tetragonal rubidium iron scandium fluoride (RbFeScF₆) [I4̄m2, tetragonal], element: Fe
functional: PBEsol+U+V
average linear-response Hubbard U: 6.92 eV
average metal–ligand intersite Hubbard V from linear response: 1.20 eV
d-orbital contribution to the valence band maximum from PBEsol+U+V: 81 %